Simulation summary

Q: What does DFT (PBE) give for ordered SnZr₀.₅Ti₀.₅O₃ (space group R3m)?
A: The calculated density is 5.631 g/cm3, the mean nearest-neighbor separation is 2.016 angstrom, the a is 5.778 angstrom, the c-axis lattice parameter is 14.46 angstrom and the closest interatomic contact involving tin is 2.256 angstrom.

Q: What does DFT (PBE) give for GaBi intermetallic (space group R3̄m)?
A: The calculated density is 8.601 g/cm3, the mean nearest-neighbor separation is 3.273 angstrom, the a is 3.463 angstrom, the c-axis lattice parameter is 15.54 angstrom and the closest interatomic contact involving bismuth is 3.273 angstrom.

Q: What does rev-vdW-DF2 give for GaN (gallium nitride) (space group P6₃/mmc)?
A: The calculated density is 4.397 g/cm3, the mean nearest-neighbor separation is 1.849 angstrom, the a is 3.203 angstrom and the mean Ga-site bond distance (CN = 3) is 1.849 angstrom.
In the lab, GaN (wurtzite, P63mc) shows a density of 6.15 g/cm³ (300 K).

Q: What does DFT (PBEsol) give for ordered Cd₀.₅Mg₀.₅S (space group R3m)?
A: The calculated density is 3.519 g/cm3, the mean nearest-neighbor separation is 2.474 angstrom, the a is 4.074 angstrom, the c-axis lattice parameter is 39.56 angstrom and the mean Mg-site bond distance (CN = 4) is 2.460 angstrom.